Formula; Case; Functional; Remark; Cartesian force constant between the bond's two atoms (along the bond) [eV/Å²]
NH2/H-terminated AlN(10-10) (one NH2 on each surface Al, one H on each surface N); band of the Al-N stretch of NH2 bonded to Al (2 modes per cell) at the reacting site after the step N-H* + Hf(NMe2)4 → N-Hf(NMe2)3* + HNMe2, in-plane cell area of 0.9 nm²; r2SCAN+rVV10; "noisy force constants; the product may have lower forms"; 15.6